Simulation summary

| Crystal | Space group | Case | Method | Remark | Result |
|---|---|---|---|---|---|
| trigonal Ta<sub>2</sub>SrBa<sub>3</sub>O<sub>9</sub> | P-3m1, trigonal | +2% biaxial strain in the (0001) plane, other dimensions held | EV93 | - | average high-frequency dielectric constant 4.179; n<sub>∞</sub> (orientational average) 2.044; birefringence (n<sub>e</sub> − n<sub>o</sub>) -0.079 |
| tetragonal Au<sub>3</sub>Co | P4/mmm, tetragonal | - | DFT (LDA) | not the ground state | total magnetic moment per atom 0.4 μB/atom |